* Zr2PbSi (Pmn21), (100) surface, 4.0 Å film: DFT (PBE) average nearest-neighbour interatomic distance 2.772 angstrom, geometric slab thickness excluding atomic radii 3.639 angstrom, shortest interatomic contact 2.723 angstrom